* Hg4Te2SeS [I-42m], p-type carriers: r2SCAN + SOC (remark: The undoped crystal's own electrons and holes change the coefficient by 10 μV/K or more up to 10¹⁹ per cm³ at 300 K, up to 10²⁰ at 600 K and up to 10²⁰ at 900 K, and the second set's often at heavier doping and lower temperature too. Those values, of which some even have their sign reversed, hang on the gap, and on giving electrons and holes the same relaxation time. r2SCAN usually makes a gap too narrow. HSE06 gives these bands no gap) Seebeck coefficient (1e+18 cm⁻³ doping, 900 K) -37 μV K⁻¹, Seebeck coefficient (1e+19 cm⁻³ doping, 900 K) -10 μV K⁻¹, Seebeck coefficient (1e+20 cm⁻³ doping, 900 K) 158 μV K⁻¹, Seebeck coefficient (1e+21 cm⁻³ doping, 900 K) 107 μV K⁻¹
* YTiO3F [C2/m], p-type carriers: r2SCAN + SOC Seebeck coefficient (1e+18 cm⁻³ doping, 900 K) 865 μV K⁻¹, Seebeck coefficient (1e+19 cm⁻³ doping, 900 K) 667 μV K⁻¹, Seebeck coefficient (1e+20 cm⁻³ doping, 900 K) 468 μV K⁻¹, Seebeck coefficient (1e+21 cm⁻³ doping, 900 K) 270 μV K⁻¹
* LaYZn2As2O2 [P4mm], p-type carriers: HSE06 + SOC Seebeck coefficient (1e+18 cm⁻³ doping, 900 K) 681 μV K⁻¹, Seebeck coefficient (1e+19 cm⁻³ doping, 900 K) 483 μV K⁻¹, Seebeck coefficient (1e+20 cm⁻³ doping, 900 K) 291 μV K⁻¹, Seebeck coefficient (1e+21 cm⁻³ doping, 900 K) 118 μV K⁻¹
* AsS2 [P21], electrons in the conduction band: r2SCAN + SOC Seebeck coefficient (1e+18 cm⁻³ doping, 900 K) -652 μV K⁻¹, Seebeck coefficient (1e+19 cm⁻³ doping, 900 K) -454 μV K⁻¹, Seebeck coefficient (1e+20 cm⁻³ doping, 900 K) -262 μV K⁻¹, Seebeck coefficient (1e+21 cm⁻³ doping, 900 K) -97 μV K⁻¹
* Ca5Si2N6 [C2/m], p-type carriers: HSE06 + SOC Seebeck coefficient (1e+18 cm⁻³ doping, 900 K) 749 μV K⁻¹, Seebeck coefficient (1e+19 cm⁻³ doping, 900 K) 551 μV K⁻¹, Seebeck coefficient (1e+20 cm⁻³ doping, 900 K) 353 μV K⁻¹, Seebeck coefficient (1e+21 cm⁻³ doping, 900 K) 160 μV K⁻¹
* Ba2MgB2S6 [C2/m], p-type carriers: HSE06 + SOC Seebeck coefficient (1e+18 cm⁻³ doping, 900 K) 696 μV K⁻¹, Seebeck coefficient (1e+19 cm⁻³ doping, 900 K) 497 μV K⁻¹, Seebeck coefficient (1e+20 cm⁻³ doping, 900 K) 300 μV K⁻¹, Seebeck coefficient (1e+21 cm⁻³ doping, 900 K) 116 μV K⁻¹
* microcline (KAlSi3O8), p-type carriers: r2SCAN + SOC (remark: The holes are so heavy that they may hop rather than move in bands, which the calculation assumes) Seebeck coefficient (1e+18 cm⁻³ doping, 900 K) 795 μV K⁻¹, Seebeck coefficient (1e+19 cm⁻³ doping, 900 K) 596 μV K⁻¹, Seebeck coefficient (1e+20 cm⁻³ doping, 900 K) 398 μV K⁻¹, Seebeck coefficient (1e+21 cm⁻³ doping, 900 K) 198 μV K⁻¹
* α-gallium germanium telluride, electrons in the conduction band: HSE06 + SOC Seebeck coefficient (1e+18 cm⁻³ doping, 900 K) -520 μV K⁻¹, Seebeck coefficient (1e+19 cm⁻³ doping, 900 K) -418 μV K⁻¹, Seebeck coefficient (1e+20 cm⁻³ doping, 900 K) -226 μV K⁻¹, Seebeck coefficient (1e+21 cm⁻³ doping, 900 K) -65 μV K⁻¹
* Ba2HfTe2S2 [I4/mmm], p-type carriers: r2SCAN + SOC (remark: The undoped crystal's own electrons and holes change the coefficient by 10 μV/K or more up to 10¹⁸ per cm³ at 300 K, up to 10¹⁹ at 600 K and up to 10²⁰ at 900 K, and the second set's often at heavier doping and lower temperature too. Those values, of which some even have their sign reversed, hang on the gap, and on giving electrons and holes the same relaxation time. r2SCAN usually makes a gap too narrow. HSE06 gives these bands a gap of 0.56 eV) Seebeck coefficient (1e+18 cm⁻³ doping, 900 K) -68 μV K⁻¹, Seebeck coefficient (1e+19 cm⁻³ doping, 900 K) 23 μV K⁻¹, Seebeck coefficient (1e+20 cm⁻³ doping, 900 K) 192 μV K⁻¹, Seebeck coefficient (1e+21 cm⁻³ doping, 900 K) 92 μV K⁻¹
* Sn(NH2)2F2 [C2/m], p-type carriers: r2SCAN + SOC Seebeck coefficient (1e+18 cm⁻³ doping, 900 K) 776 μV K⁻¹, Seebeck coefficient (1e+19 cm⁻³ doping, 900 K) 577 μV K⁻¹, Seebeck coefficient (1e+20 cm⁻³ doping, 900 K) 378 μV K⁻¹, Seebeck coefficient (1e+21 cm⁻³ doping, 900 K) 176 μV K⁻¹
* Rb4Mg3H10 (rubidium magnesium hydride) [Cmce], electrons in the conduction band: HSE06 + SOC Seebeck coefficient (1e+18 cm⁻³ doping, 900 K) -659 μV K⁻¹, Seebeck coefficient (1e+19 cm⁻³ doping, 900 K) -461 μV K⁻¹, Seebeck coefficient (1e+20 cm⁻³ doping, 900 K) -269 μV K⁻¹, Seebeck coefficient (1e+21 cm⁻³ doping, 900 K) -100 μV K⁻¹
* titanium orthosilicate (TiSiO4) [F-43m], p-type carriers: HSE06 + SOC Seebeck coefficient (1e+18 cm⁻³ doping, 900 K) 844 μV K⁻¹, Seebeck coefficient (1e+19 cm⁻³ doping, 900 K) 646 μV K⁻¹, Seebeck coefficient (1e+20 cm⁻³ doping, 900 K) 447 μV K⁻¹, Seebeck coefficient (1e+21 cm⁻³ doping, 900 K) 249 μV K⁻¹
* In2Te2Se [I41md], p-type carriers: HSE06 + SOC Seebeck coefficient (1e+18 cm⁻³ doping, 900 K) 654 μV K⁻¹, Seebeck coefficient (1e+19 cm⁻³ doping, 900 K) 457 μV K⁻¹, Seebeck coefficient (1e+20 cm⁻³ doping, 900 K) 273 μV K⁻¹, Seebeck coefficient (1e+21 cm⁻³ doping, 900 K) 116 μV K⁻¹
* As2SeS2 [R-3m], electrons in the conduction band: HSE06 + SOC Seebeck coefficient (1e+18 cm⁻³ doping, 900 K) -620 μV K⁻¹, Seebeck coefficient (1e+19 cm⁻³ doping, 900 K) -446 μV K⁻¹, Seebeck coefficient (1e+20 cm⁻³ doping, 900 K) -266 μV K⁻¹, Seebeck coefficient (1e+21 cm⁻³ doping, 900 K) -152 μV K⁻¹
* NaBaBi intermetallic [P-62m], p-type carriers: HSE06 + SOC Seebeck coefficient (1e+18 cm⁻³ doping, 900 K) -68 μV K⁻¹, Seebeck coefficient (1e+19 cm⁻³ doping, 900 K) 357 μV K⁻¹, Seebeck coefficient (1e+20 cm⁻³ doping, 900 K) 218 μV K⁻¹, Seebeck coefficient (1e+21 cm⁻³ doping, 900 K) 89 μV K⁻¹
* AlPSe2S2 [P222], p-type carriers: r2SCAN + SOC Seebeck coefficient (1e+18 cm⁻³ doping, 900 K) 689 μV K⁻¹, Seebeck coefficient (1e+19 cm⁻³ doping, 900 K) 491 μV K⁻¹, Seebeck coefficient (1e+20 cm⁻³ doping, 900 K) 294 μV K⁻¹, Seebeck coefficient (1e+21 cm⁻³ doping, 900 K) 104 μV K⁻¹